First-principles data

Pca2₁ HfO$_2$ with 12.5% Yb on cation sites, compensated by vacancies on 3.12% of O sites, at zero stress, single quasirandom Hf$_{28}$Yb$_4$O$_{62}$ supercell without domain walls, tensor axes: 1 long axis, 3 along P (P = 0 in fluorite) | PBEsol (remark: not checked against measurements) | elastic constant C11: 336 GPa | elastic constant C22: 375 GPa | elastic constant C33: 379 GPa | elastic constant C23: 131 GPa | elastic constant C13: 114 GPa | elastic constant C12: 145 GPa
Hf$_{0.5}$Zr$_{0.5}$O$_2$:Ce (Pca2₁, Ce on 6.25% of cation sites), at zero stress, single quasirandom Hf$_{15}$Zr$_{15}$Ce$_2$O$_{64}$ supercell without domain walls, tensor axes: 1 long axis, 3 along P (P = 0 in fluorite) | HSE06 (remark: not checked against measurements) | elastic constant C11: 353 GPa | elastic constant C22: 406 GPa | elastic constant C33: 399 GPa | elastic constant C23: 134 GPa | elastic constant C13: 105 GPa | elastic constant C12: 139 GPa
wurtzite-type Al$_{0.67}$Sc$_{0.33}$N with yttrium substituted on 2.08% of the cation sites, zero external stress, random alloy modelled by one Al$_{31}$Sc$_{16}$YN$_{48}$ SQS, no domain walls | HSE06 (remark: not checked against measurements) | elastic constant C11: 308 GPa | elastic constant C12: 148 GPa | elastic constant C13: 134 GPa | elastic constant C33: 203 GPa | elastic constant C44: 103 GPa
phosphorus-substituted Al$_{0.75}$Sc$_{0.25}$N in the wurtzite structure at an anion-site concentration of 2.08%, zero external stress, random alloy modelled by one Al$_{36}$Sc$_{12}$PN$_{47}$ SQS, no domain walls | r2SCAN (remark: not checked against measurements) | elastic constant C11: 325 GPa | elastic constant C12: 146 GPa | elastic constant C13: 122 GPa | elastic constant C33: 251 GPa | elastic constant C44: 104 GPa
wurtzite-type GaN with neodymium substituted on 16.7% of the cation sites, zero external stress, random alloy modelled by one Ga$_{40}$Nd$_8$N$_{48}$ SQS, no domain walls | r²SCAN+rVV10 (remark: not checked against measurements) | elastic constant C11: 273 GPa | elastic constant C12: 129 GPa | elastic constant C13: 107 GPa | elastic constant C33: 292 GPa | elastic constant C44: 69 GPa
wurtzite AlN with In on 16.7% of the cation sites, (0001) film at +3% biaxial strain, one quasi-random Al40In8N48 cell, single domain | r2SCAN (remark: not checked against measurements) | elastic constant C11: 314 GPa | elastic constant C12: 93 GPa | elastic constant C13: 99 GPa | elastic constant C33: 284 GPa | elastic constant C44: 112 GPa
Pca2₁ ZrO$_2$ with 6.25% Ga on cation sites, compensated by vacancies on 1.56% of O sites, single-domain (111) epitaxial film at -1% in-plane biaxial strain, single Zr$_{30}$Ga$_2$O$_{63}$ SQS, 1 ∥ long axis, 3 ∥ polarization defined relative to the fluorite phase | r2SCAN (remark: not checked against measurements; the polar phase is strongly distorted) | elastic constant C11: 314 GPa | elastic constant C22: 391 GPa | elastic constant C33: 400 GPa | elastic constant C23: 136 GPa | elastic constant C13: 108 GPa | elastic constant C12: 128 GPa
wurtzite Ga0.75Sc0.25N with In on 4.17% of the cation sites, stress-free, one quasi-random Ga34Sc12In2N48 cell, single domain | r²SCAN+rVV10 (remark: not checked against measurements) | elastic constant C11: 295 GPa | elastic constant C12: 140 GPa | elastic constant C13: 120 GPa | elastic constant C33: 264 GPa | elastic constant C44: 79 GPa
wurtzite AlN with Ti on 8.33% of the cation sites and C on 8.33% of the anion sites, stress-free, one quasi-random Al44Ti4C4N44 cell, single domain | PBEsol (remark: not checked against measurements) | elastic constant C11: 357 GPa | elastic constant C12: 141 GPa | elastic constant C13: 117 GPa | elastic constant C33: 302 GPa | elastic constant C44: 107 GPa
wurtzite-structure GaN containing 8.33 at.% zinc and 8.33 at.% titanium relative to total cations, (0001) film, equibiaxial strain 0%, one SQS realization (Ga$_{40}$Zn$_4$Ti$_4$N$_{48}$), single polarization domain | r2SCAN (remark: not checked against measurements) | elastic constant C11: 336 GPa | elastic constant C12: 135 GPa | elastic constant C13: 103 GPa | elastic constant C33: 353 GPa | elastic constant C44: 88 GPa
polar orthorhombic (Pca21) ZrO$_2$ with Y on 3.12% of the cation sites and Nb on 3.12% of the cation sites, at zero stress, single quasirandom Zr$_{30}$YNbO$_{64}$ supercell without domain walls, tensor axes: 1 long axis, 3 along P (P = 0 in fluorite) | LDA (remark: not checked against measurements) | elastic constant C11: 395 GPa | elastic constant C22: 389 GPa | elastic constant C33: 367 GPa | elastic constant C23: 132 GPa | elastic constant C13: 126 GPa | elastic constant C12: 163 GPa
Pca2₁ Hf$_{0.5}$Zr$_{0.5}$O$_2$ with 6.25% Sr on cation sites, compensated by vacancies on 3.12% of O sites, single-domain (111) epitaxial film at -2% in-plane biaxial strain, single Hf$_{15}$Zr$_{15}$Sr$_2$O$_{62}$ SQS, 1 ∥ long axis, 3 ∥ polarization defined relative to the fluorite phase | r2SCAN (remark: not checked against measurements) | elastic constant C11: 369 GPa | elastic constant C22: 372 GPa | elastic constant C33: 375 GPa | elastic constant C23: 129 GPa | elastic constant C13: 127 GPa | elastic constant C12: 154 GPa
oxygen-deficient ferroelectric o-phase Hf$_{0.25}$Zr$_{0.75}$O$_2$ (Pca2_1), uncompensated, O-site vacancy fraction 1.56%, at zero stress, single quasirandom Zr$_{24}$Hf$_8$O$_{63}$ supercell without domain walls, tensor axes: 1 long axis, 3 along P (P = 0 in fluorite) | PBEsol (remark: not checked against measurements) | elastic constant C11: 371 GPa | elastic constant C22: 373 GPa | elastic constant C33: 351 GPa | elastic constant C23: 123 GPa | elastic constant C13: 113 GPa | elastic constant C12: 149 GPa
wurtzite-structure AlN containing 4.17 at.% gallium and 4.17 at.% yttrium relative to total cations, zero external stress, random alloy modelled by one Al$_{44}$Ga$_2$Y$_2$N$_{48}$ SQS, no domain walls | r²SCAN+rVV10 (remark: not checked against measurements) | elastic constant C11: 377 GPa | elastic constant C12: 141 GPa | elastic constant C13: 112 GPa | elastic constant C33: 358 GPa | elastic constant C44: 112 GPa
Pca2₁ Hf$_{0.5}$Zr$_{0.5}$O$_2$ with 18.8% Tm on cation sites, compensated by vacancies on 4.69% of O sites, at zero stress, single quasirandom Hf$_{13}$Zr$_{13}$Tm$_6$O$_{61}$ supercell without domain walls, tensor axes: 1 long axis, 3 along P (P = 0 in fluorite) | LDA (remark: not checked against measurements; the polar phase is strongly distorted) | elastic constant C11: 349 GPa | elastic constant C22: 399 GPa | elastic constant C33: 399 GPa | elastic constant C23: 145 GPa | elastic constant C13: 133 GPa | elastic constant C12: 148 GPa
wurtzite-type GaN with scandium substituted on 25% of the cation sites, (0001) film, equibiaxial strain 0%, one SQS realization (Ga$_{36}$Sc$_{12}$N$_{48}$), single polarization domain | LDA (remark: not checked against measurements) | elastic constant C11: 303 GPa | elastic constant C12: 147 GPa | elastic constant C13: 125 GPa | elastic constant C33: 269 GPa | elastic constant C44: 79 GPa
wurtzite-type GaN with neodymium substituted on 8.33% of the cation sites, zero external stress, random alloy modelled by one Ga$_{44}$Nd$_4$N$_{48}$ SQS, no domain walls | r²SCAN+rVV10 (remark: not checked against measurements) | elastic constant C11: 312 GPa | elastic constant C12: 133 GPa | elastic constant C13: 106 GPa | elastic constant C33: 338 GPa | elastic constant C44: 82 GPa
polar orthorhombic (Pca21) Hf$_{0.5}$Zr$_{0.5}$O$_2$ with La on 6.25% of the cation sites and Ta on 6.25% of the cation sites, single-domain (001) epitaxial film at 0% in-plane biaxial strain, single Hf$_{14}$Zr$_{14}$La$_2$Ta$_2$O$_{64}$ SQS, 1 ∥ long axis, 3 ∥ polarization defined relative to the fluorite phase | r2SCAN (remark: not checked against measurements) | elastic constant C11: 324 GPa | elastic constant C22: 385 GPa | elastic constant C33: 374 GPa | elastic constant C23: 130 GPa | elastic constant C13: 99 GPa | elastic constant C12: 129 GPa
polar Pca2₁ orthorhombic ZrO$_2$, biaxially strained (+3%) (111) film, monodomain state, direction 1 the long axis and direction 3 the polar axis, with P measured from fluorite | r2SCAN (remark: not checked against measurements) | elastic constant C11: 187 GPa | elastic constant C22: 344 GPa | elastic constant C33: 355 GPa | elastic constant C23: 94 GPa | elastic constant C13: 33 GPa | elastic constant C12: 47 GPa
wurtzite-type Al$_{0.75}$Sc$_{0.25}$N with gallium substituted on 8.33% of the cation sites, (0001) film, equibiaxial strain -2%, one SQS realization (Al$_{32}$Sc$_{12}$Ga$_4$N$_{48}$), single polarization domain | PBEsol (remark: not checked against measurements) | elastic constant C11: 329 GPa | elastic constant C12: 161 GPa | elastic constant C13: 131 GPa | elastic constant C33: 285 GPa | elastic constant C44: 82 GPa
Pca2₁ ZrO$_2$ with 3.12% Ca on cation sites, compensated by vacancies on 1.56% of O sites, single-domain (111) epitaxial film at +2% in-plane biaxial strain, single Zr$_{31}$CaO$_{63}$ SQS, 1 ∥ long axis, 3 ∥ polarization defined relative to the fluorite phase | r2SCAN (remark: not checked against measurements) | elastic constant C11: 256 GPa | elastic constant C22: 356 GPa | elastic constant C33: 362 GPa | elastic constant C23: 113 GPa | elastic constant C13: 71 GPa | elastic constant C12: 95 GPa
wurtzite-structure GaN containing 25 at.% magnesium and 25 at.% germanium relative to total cations, zero external stress, random alloy modelled by one Ga$_{24}$Mg$_{12}$Ge$_{12}$N$_{48}$ SQS, no domain walls | r²SCAN+rVV10 (remark: not checked against measurements) | elastic constant C11: 314 GPa | elastic constant C12: 121 GPa | elastic constant C13: 94 GPa | elastic constant C33: 331 GPa | elastic constant C44: 88 GPa
wurtzite Ga0.75Sc0.25N with La on 2.08% of the cation sites, stress-free, one quasi-random Ga35Sc12LaN48 cell, single domain | r²SCAN+rVV10 (remark: not checked against measurements) | elastic constant C11: 289 GPa | elastic constant C12: 140 GPa | elastic constant C13: 119 GPa | elastic constant C33: 261 GPa | elastic constant C44: 76 GPa
polar orthorhombic (Pca21) HfO$_2$ with La on 3.12% of the cation sites and Nb on 3.12% of the cation sites, at zero stress, single quasirandom Hf$_{30}$LaNbO$_{64}$ supercell without domain walls, tensor axes: 1 long axis, 3 along P (P = 0 in fluorite) | r2SCAN (remark: not checked against measurements) | elastic constant C11: 354 GPa | elastic constant C22: 404 GPa | elastic constant C33: 392 GPa | elastic constant C23: 132 GPa | elastic constant C13: 103 GPa | elastic constant C12: 138 GPa
Pca2₁ Hf$_{0.5}$Zr$_{0.5}$O$_2$ with 3.12% Sr on cation sites, compensated by vacancies on 1.56% of O sites, single-domain (001) epitaxial film at -1% in-plane biaxial strain, single Zr$_{16}$Hf$_{15}$SrO$_{63}$ SQS, 1 ∥ long axis, 3 ∥ polarization defined relative to the fluorite phase | r²SCAN+rVV10 (remark: not checked against measurements) | elastic constant C11: 410 GPa | elastic constant C22: 380 GPa | elastic constant C33: 387 GPa | elastic constant C23: 131 GPa | elastic constant C13: 128 GPa | elastic constant C12: 170 GPa
wurtzite-structure Al$_{0.75}$Sc$_{0.25}$N containing 2.08 at.% magnesium and 2.08 at.% silicon relative to total cations, zero external stress, random alloy modelled by one Al$_{34}$Sc$_{12}$SiMgN$_{48}$ SQS, no domain walls | r2SCAN (remark: not checked against measurements) | elastic constant C11: 328 GPa | elastic constant C12: 143 GPa | elastic constant C13: 125 GPa | elastic constant C33: 254 GPa | elastic constant C44: 104 GPa
wurtzite-type AlN with scandium substituted on 8.33% of the cation sites, (0001) film, equibiaxial strain -1%, one SQS realization (Al$_{44}$Sc$_4$N$_{48}$), single polarization domain | PBEsol (remark: not checked against measurements) | elastic constant C11: 366 GPa | elastic constant C12: 152 GPa | elastic constant C13: 119 GPa | elastic constant C33: 331 GPa | elastic constant C44: 101 GPa
wurtzite GaN with Gd on 16.7% of the cation sites, (0001) film at -3% biaxial strain, one quasi-random Ga40Gd8N48 cell, single domain | r²SCAN+rVV10 (remark: not checked against measurements) | elastic constant C11: 313 GPa | elastic constant C12: 162 GPa | elastic constant C13: 125 GPa | elastic constant C33: 340 GPa | elastic constant C44: 61 GPa
polar orthorhombic (Pca21) ZrO$_2$ with Ca on 3.12% of the cation sites and Ta on 6.25% of the cation sites, at zero stress, single quasirandom Zr$_{29}$Ta$_2$CaO$_{64}$ supercell without domain walls, tensor axes: 1 long axis, 3 along P (P = 0 in fluorite) | r²SCAN+rVV10 (remark: not checked against measurements) | elastic constant C11: 367 GPa | elastic constant C22: 380 GPa | elastic constant C33: 366 GPa | elastic constant C23: 124 GPa | elastic constant C13: 108 GPa | elastic constant C12: 143 GPa
wurtzite-type GaN with scandium substituted on 58.3% of the cation sites, zero external stress, random alloy modelled by one Sc$_{28}$Ga$_{20}$N$_{48}$ SQS, no domain walls | LDA (remark: not checked against measurements) | elastic constant C11: 270 GPa | elastic constant C12: 179 GPa | elastic constant C13: 135 GPa | elastic constant C33: 126 GPa | elastic constant C44: 105 GPa
wurtzite-type GaN with lutetium substituted on 16.7% of the cation sites, zero external stress, random alloy modelled by one Ga$_{40}$Lu$_8$N$_{48}$ SQS, no domain walls | PBEsol (remark: not checked against measurements) | elastic constant C11: 287 GPa | elastic constant C12: 128 GPa | elastic constant C13: 110 GPa | elastic constant C33: 280 GPa | elastic constant C44: 76 GPa
wurtzite-type Al$_{0.67}$Sc$_{0.33}$N with yttrium substituted on 16.7% of the cation sites, (0001) film, equibiaxial strain -1%, one SQS realization (Al$_{24}$Sc$_{16}$Y$_8$N$_{48}$), single polarization domain | r2SCAN (remark: not checked against measurements) | elastic constant C11: 258 GPa | elastic constant C12: 148 GPa | elastic constant C13: 130 GPa | elastic constant C33: 185 GPa | elastic constant C44: 86 GPa